First-principles data

Calculations on the reaction O-WF5* + H2O + H2O → O-WF4(OH)* + HF + H2O (co-reactant's ligand exchange; following O-H* + WF6 → O-WF5* + HF; the grafted W is bonded to one O of the surface) on α-cristobalite SiO2(101) with 4.9 single silanols per nm² (1.63 nm² cell) with rev-vdW-DF2//r2SCAN+rVV10 (remark: not checked against measurements) yield a co-adsorption energy of both molecules before reaction (negative if bound) of -1.31 eV, a reaction energy (from the separated reactants to the separated products) of 0.06 eV, a reaction energy (from the separated reactants to the separated products, at the best site found) of -0.04 eV, a reaction energy (from the separated reactants to the adsorbed products, before desorption) of -1.31 eV and a desorption energy of both gaseous products of 1.37 eV.
Calculations on the etch step (*N)2(*NH)SiF + HF(g) + H2O(g) → (*N)(*NH)SiF2 + *NH + H2O(g) (HF breaking the Si-N back bond (to *N), with H2O as the proton's relay) on β-Si3N4(0001) with 6.0 OH and 6.0 NH per nm² (1.50 nm² cell) with ωB97M-V//r2SCAN+rVV10 (remark: not checked against measurements; the surface is metastable, as it has a lower form) yield a co-adsorption energy of both molecules before reaction (negative if bound) of -1.08 eV, a reaction energy (from the separated reactants to the separated products) of -0.06 eV, a reaction energy (from the separated reactants to the separated products, at the best site found) of -0.17 eV and a reaction energy (from the separated reactants to the adsorbed products, before desorption) of -0.58 eV.
Calculations on the etch step *Al + *NH2 + HF(g) + HF(g) → *Al-F + HF(g) + NH3(g) (HF turning NH2 into NH3, with a second HF as the proton's relay) on AlN(0001) with 0.75 ML NH2 and 0.25 ML NH3 on the top-layer Al sites (1.00 nm² cell) with rev-vdW-DF2//r2SCAN+rVV10 (remark: not checked against measurements; the polar slab has an unscreened field) yield a co-adsorption energy of both molecules before reaction (negative if bound) of -0.52 eV, a reaction energy (from the separated reactants to the separated products) of -1.66 eV and a reaction energy (from the separated reactants to the adsorbed products, before desorption) of -0.42 eV.
Calculations on the etch step (*Ge)(*GeH)(*Si)SiH + HF(g) + H2O(g) → (*Ge)(*GeH)(*Si)SiF + H2(g) + H2O(g) (HF replacing H, with H2O as the proton's relay) on Si0.5Ge0.5(100)-(2×1), with one H on each dimer atom (at a site where one Si atom starts bonded to H at 1.49, Si at 2.36, Ge at 2.40, Ge at 2.45 Å, 1.22 nm² cell) with RPBE//r2SCAN+rVV10 (remark: not checked against measurements; one random arrangement of the alloy) yield a co-adsorption energy of both molecules before reaction (negative if bound) of 0.05 eV, a reaction energy (from the separated reactants to the separated products) of -0.87 eV, a reaction energy (from the separated reactants to the adsorbed products, before desorption) of -0.78 eV and a desorption energy of both gaseous products of -0.09 eV.
Calculations on the etch step (*Si)2(*SiH)SiF + HF(g) + H2O(g) → (*Si)2SiF2 + *SiH2 + H2O(g) (HF breaking the Si-Si dimer bond, with H2O as the proton's relay) on Si(100)-(2×1):H with one H on each dimer atom (1.18 nm² cell) with ωB97M-V//r2SCAN+rVV10 with a CCSD(T) cluster correction (remark: not checked against measurements) yield a co-adsorption energy of both molecules before reaction (negative if bound) of -0.72 eV, a reaction energy (from the separated reactants to the separated products) of -1.57 eV, a reaction energy (from the separated reactants to the adsorbed products, before desorption) of -1.80 eV and a desorption energy of the gaseous product of 0.23 eV.
With r2SCAN+rVV10, we obtain for the etch step (*Ge)2(*GeH)GeH + HF(g) + NH3(g) → (*Ge)2(*GeH)GeF + H2(g) + NH3(g) (HF replacing H, with NH3 as the proton's relay) on H-terminated Ge(100)-(2×1) (one H per dimer atom) (1.28 nm² cell) (remark: not checked against measurements) a co-adsorption energy of both molecules before reaction (negative if bound) of -1.04 eV, a reaction energy (from the separated reactants to the separated products) of -0.37 eV, a reaction energy (from the separated reactants to the adsorbed products, before desorption) of -0.84 eV and a desorption energy of both gaseous products of 0.47 eV.
Calculations on the etch step *ZnF2 + *O + HF(g) + H2O(g) → *ZnF2-F + *O-H + H2O(g) (HF splitting its H-F bond over ZnF2 and O, with H2O as the proton's relay) on fluorinated wurtzite ZnO(0001), with 5.6 bridging F per nm² (1.08 nm² cell) with r2SCAN+rVV10 (remark: not checked against measurements; the polar slab has an unscreened field) yield a co-adsorption energy of both molecules before reaction (negative if bound) of -2.18 eV and a reaction energy (from the separated reactants to the separated products, at the best site found) of -1.03 eV.
Calculations on the etch step *In + *OH + HF(g) + HF(g) → *In-F + HF(g) + H2O(g) (HF turning OH into H2O, with a second HF as the proton's relay, with its F going to In) on amorphous InGaZnO4 surface bearing 6.9 OH per square nanometre (1.16 nm² cell) with r2SCAN+rVV10 (remark: not checked against measurements; one patch of a glass that a learned potential made; the surface is metastable, as it has a lower form) yield a co-adsorption energy of both molecules before reaction (negative if bound) of -1.60 eV, a reaction energy (from the separated reactants to the separated products) of -0.44 eV, a reaction energy (from the separated reactants to the adsorbed products, before desorption) of -1.87 eV and a desorption energy of both gaseous products of 1.43 eV.
Calculations on the etch step *Hf + *OH + HCl(g) + H2O(g) → *Hf-Cl + H2O(g) + H2O(g) (HCl turning OH into H2O, with H2O as the proton's relay) on amorphous HfO2 surface bearing 6.7 OH per square nanometre (1.19 nm² cell) with RPBE//r2SCAN+rVV10 (remark: not checked against measurements; one patch of a glass that a learned potential made) yield a co-adsorption energy of both molecules before reaction (negative if bound) of -0.35 eV, a reaction energy (from the separated reactants to the separated products) of -0.45 eV, a reaction energy (from the separated reactants to the separated products, at the best site found) of -0.64 eV, a reaction energy (from the separated reactants to the adsorbed products, before desorption) of -0.68 eV and a desorption energy of both gaseous products of 0.22 eV.